Calculated properties

| Crystal | Case | Method | Remark | Result |
|---|---|---|---|---|
| bare Mo(110) | reaction MoCp2H2 → C10H11Mo* + H* (by C-H scission; MoCp2H2 = bis(cyclopentadienyl)dihydridomolybdenum) at a full inhibitor layer of (dimethylamino)trimethylsilane (bound by SiMe3(NMe2) → SiC5H14N* + ½ H2; 2.0 per nm²), 1.54 nm² cell | rev-vdW-DF2//r2SCAN+rVV10 | not checked against measurements; the inhibitors move aside, over an unknown barrier; the top may be a constrained point on the way into the layer | apparent activation energy relative to the separated reactants 0.09 eV; ΔE‡ shift of the TS level by the inhibitor (inhibited − uninhibited, best site on each) 2.85 eV |
| clean (100) surface of TiN | reaction [C2H3O2]* + Mo(MeCp)(CO)2(NO) → [C2H3O2]Mo(MeCp)(CO)(NO)* + CO (Mo(MeCp)(CO)2(NO) = dicarbonyl(methylcyclopentadienyl)(nitrosyl)molybdenum) at a full inhibitor layer of acetic acid (bound by AcOH → C2H3O2* + ½ H2; 5.6 per nm²), 1.78 nm² cell | optB88-vdW//r2SCAN+rVV10 | not checked against measurements; a higher saddle may lie on the way; an unconfirmed saddle; other bonds change too | apparent activation energy relative to the separated reactants 1.64 eV; Ea from the adsorbed state 2.25 eV |
| clean tungsten (110) surface | reaction HfCp(OMe)3 → Hf(C5H5)(OMe)2* + OMe* (HfCp(OMe)3 = (cyclopentadienyl)trimethoxohafnium) at a full inhibitor layer of bis(dimethylamino)dimethylsilane (bound by SiMe2(NMe2)2 → SiC4H12N* + C2H6N*; 1.3 per nm²), 1.48 nm² cell | rev-vdW-DF2//r2SCAN+rVV10 | not checked against measurements; a spectator ligand has slipped on or left its metal; an unconfirmed saddle; the inhibitors move aside, over an unknown barrier | apparent activation energy relative to the separated reactants 1.72 eV; Ea from the adsorbed state 2.25 eV; ΔE‡ shift of the TS level by the inhibitor (inhibited − uninhibited, best site on each) 4.49 eV |
| bare C54-TiSi2(001) | reaction butanal → C4H7O* + H* (by C-H scission), 1.57 nm² cell | optB88-vdW//r2SCAN+rVV10 | r2SCAN+rVV10 missed its lab check on barriers; other bonds change too; the slab has a lower form | apparent activation energy relative to the separated reactants -1.53 eV |
| bare Cu(111) | reaction [C5H4N]* + Ru(tmm)(CO)3 → [C5H4N]Ru(tmm)(CO)2* + CO (Ru(tmm)(CO)3 = tricarbonyl(trimethylenemethane)ruthenium) at a full inhibitor layer of pyridine (bound by pyridine → C5H4N* + ½ H2; 4.7 per nm²), less one molecule per cell,, 1.48 nm² cell | r2SCAN+rVV10 | not checked against measurements; from a constrained structure, not a true saddle | apparent activation energy relative to the separated reactants 2.67 eV; Ea from the adsorbed state 3.27 eV |
| β-Si₃N₄(0001) slab carrying 6.0 OH and 6.0 NH surface groups per nm² | reaction O-[C3H9Si]* + MoCl5 → O-MoCl4* + [C3H9Si]Cl at a full inhibitor layer of (dimethylamino)trimethylsilane (bound by SiMe3(NMe2) + H* → SiC3H9* + C2H7N; 2.0 per nm²), 1.50 nm² cell | rev-vdW-DF2//r2SCAN+rVV10 | not checked against measurements; from a constrained structure, not a true saddle; the slab has a lower form | apparent activation energy relative to the separated reactants 1.73 eV; Ea from the adsorbed state 2.09 eV |
| amorphous SiO₂ with 4.1 OH per 100 Å² of surface | reaction O-H* + Ru(EtCp)2 → O-Ru(EtCp)* + EtCpH (Ru(EtCp)2 = bis(ethylcyclopentadienyl)ruthenium) at a full inhibitor layer of butylphosphonic acid (bound by BuPO3H2 + OH* → PC4H10O3* + H2O; 3.4 per nm²), 1.45 nm² cell | optB88-vdW//r2SCAN+rVV10 | not checked against measurements; from a constrained structure, not a true saddle; one patch of a glass that a learned potential made; the slab has a lower form | apparent activation energy relative to the separated reactants 6.54 eV; Ea from the adsorbed state 7.70 eV |
| hydroxylated monoclinic ZrO2(-111), with 4.5 bridging OH per nm² | reaction O-H* + HfCl4 → O-HfCl3* + HCl at a full inhibitor layer of butanal (bound by butanal + H* → C4H9O*; 3.0 per nm²), less one molecule per cell,, 1.33 nm² cell | ωB97M-V//r2SCAN+rVV10 | not checked against measurements; from a constrained structure, not a true saddle; the true top may be higher | apparent activation energy relative to the separated reactants -2.78 eV; Ea from the adsorbed state 0.50 eV; ΔE‡ shift of the TS level by the inhibitor (inhibited − uninhibited, best site on each) -0.37 eV |
| bare Ru(0001) | reaction Hf(NMe2)4 → Hf(NMe2)3* + NMe2* (Hf(NMe2)4 = tetrakis(dimethylamido)hafnium) at a full inhibitor layer of butylamine (bound by BuNH2 → C4H10N* + ½ H2; 2.5 per nm²), 1.57 nm² cell | r2SCAN+rVV10 | not checked against measurements; from a constrained structure, not a true saddle; the inhibitors move aside, over an unknown barrier | apparent activation energy relative to the separated reactants 1.43 eV; Ea from the adsorbed state 2.43 eV; ΔE‡ shift of the TS level by the inhibitor (inhibited − uninhibited, best site on each) 4.63 eV |
| glassy GeO₂ | reaction Ge-O + HF → Ge-F + H-O of one molecule with one Ge-O bond, at one 1.76 Å bond picked for a low transition state, with the attacked Ge bonded to 4 O, and the leaving O to 2 Ge at an angle of 110° to the bond | r2SCAN on r2SCAN+rVV10 geometries | barely checked against measurements; a learned potential made the glass; probably about 0.2 eV too low, to judge by coupled cluster on molecules; the attacked bond doesn't fully break | transition-state energy relative to the gas-phase molecule and pristine glass 0.07 eV |
| amorphous Al₂O₃ with 7.2 OH per 100 Å² of surface | reaction [C4H9O3P]H* + MoF6 → [C4H9O3P]MoF5* + HF at a full inhibitor layer of butylphosphonic acid (bound by BuPO3H2 + OH* → PC4H10O3* + H2O; 5.4 per nm²), 1.11 nm² cell | r2SCAN+rVV10 | not checked against measurements; one patch of a glass that a learned potential made; the reference layer relaxed to a lower form; the slab has a lower form | apparent activation energy relative to the separated reactants 0.99 eV; Ea from the adsorbed state 1.38 eV; reaction energy with the products still adsorbed, referenced to the separated reactants 0.29 eV; reaction energy between isolated reactants and isolated products 0.46 eV |
| amorphous HfO₂ with 6.7 OH per 100 Å² of surface | reaction Hf(NMe2)4 → HfC8H24N4(H)* (in which the surface's O-H bond parts, with what it took from the surface in brackets; Hf(NMe2)4 = tetrakis(dimethylamido)hafnium) at a full inhibitor layer of butylamine (bound by BuNH2 + OH* → C4H10N* + H2O; 4.2 per nm²), 1.19 nm² cell | optB88-vdW//r2SCAN+rVV10 | not checked against measurements; an unconfirmed saddle; one patch of a glass that a learned potential made | apparent activation energy relative to the separated reactants -0.05 eV; Ea from the adsorbed state 0.98 eV; ΔE‡ shift of the TS level by the inhibitor (inhibited − uninhibited, best site on each) 2.23 eV |
| glassy phosphosilicate network of composition Si₃₂P₄O₇₄ with 0.125 P atoms per Si | reaction P-O + H2O → P-OH + H-O of one molecule with one P-O bond, at one 1.57 Å bond picked as typical, with the attacked P bonded to 4 O, and the leaving O to 1 P and 1 Si at an angle of 132° to the bond | PBE0-D3(BJ) on r2SCAN+rVV10 geometries | barely checked against measurements; the glass is a bond-switching model; probably about 0.2 eV too low, to judge by coupled cluster on molecules; the highest of 2 saddles; the H passes by way of another atom; a higher saddle may lie on the way | transition-state energy relative to the gas-phase molecule and pristine glass 1.60 eV; activation energy Ea from the lowest-energy pre-reaction state at the bond 2.18 eV |
| amorphous WO₃ with 4.1 × 10¹⁴ OH/cm² (model of W native oxide) | reaction O-H* + Ru(EtCp)2 → O-Ru(EtCp)* + EtCpH (Ru(EtCp)2 = bis(ethylcyclopentadienyl)ruthenium) at a full inhibitor layer of (dimethylamino)trimethylsilane (bound by SiMe3(NMe2) + H* → SiC3H9* + C2H7N; 2.7 per nm²), 1.46 nm² cell | optB88-vdW//r2SCAN+rVV10 | not checked against measurements; a higher saddle may lie on the way; an unconfirmed saddle; one patch of a glass that a learned potential made | apparent activation energy relative to the separated reactants 2.44 eV; Ea from the adsorbed state 3.32 eV; ΔE‡ shift of the TS level by the inhibitor (inhibited − uninhibited, best site on each) 2.83 eV |